Compound & Space group & System & Method & Remark & Result \\
\hline
Y3La2 & R-3m & (11-20) surface plane, 3.6 Å slab & DFT (r2SCAN) & doubtful: the cells may differ in a second way, such as a distortion that only some of them made, so their differences needn't come from the stated change & nearest-neighbor distance averaged over all atoms 3.476 Å; slab thickness d between the centres of the outermost atoms 2.133 Å; minimum distance between any two atoms 3.365 Å \\
HfZrGe2As2 & P4mm & neutral Hf-on-Zr antisite, 24-atom cell, from the pure elements & DFT (r2SCAN) & - & E_form 0.32 eV \\
Zn4ScLa3 & P4/mmm & - & DFT (PBEsol) & - & enthalpy of formation -0.28 eV per atom \\
Zn2CdMg2Se5 & I-4m2 & neutral V_Mg, 30 atoms per supercell, pure elements as reference & hybrid DFT (HSE06) & doubtful: it includes the strain energy of another functional's geometry & E_form 5.82 eV \\
Al2Cu2Se3Te & C2 & P_Se (site 2 of 2), 1 of 12 replaced & PET-OMat-S (machine-learned potential) & - & ΔE_sub 0.70 eV \\
Cd4MgS3Te2 & I-4m2 & (100) surface plane, 8.6 Å slab & PET-OMat-S+D3(BJ) (machine-learned potential) & - & surface energy γ 0.46 J/m^2 \\
Pd7V & I4/mmm & - & MEAM (force field) & without LO-TO splitting & ω_max(Γ) 252 cm-1 \\
InNiRbCl6 & P312 & (11-20) surface plane, 6.3 Å slab & PBEsol+SOC & doubtful: it includes the strain energy of another functional's geometry & surface energy γ 0.18 J/m^2 \\
SnSSe & P6_3mc & In_Sn, 1 of 8 replaced & r2SCAN+D3(BJ) & - & cell parameter a 3.729 Å; unit cell dimension c 12.23 Å; average nearest-neighbor distance at the 6-coordinate dopant site 2.685 Å; volume change per atom -0.066 % \\
InNi8Sc3 & R3m & neutral Ni_Sc (next to 12 Ni and 4 Sc), 36-atom simulation cell & SG4 & doubtful: the average over energy may be far from the value at the Fermi level itself, and can even change the other way & N(E) within ~0.4 eV of EF 0.872 states/eV per atom \\
KRh2P2 & I4/mmm & (100) surface, 7.8 Å film & DFT (r2SCAN) & - & electron work function 4.33 eV \\
Pd4Pt5Rh & P4/mmm & (110) surface plane, 3.9 Å slab & hybrid DFT (HSE06) & - & electron work function 5.47 eV \\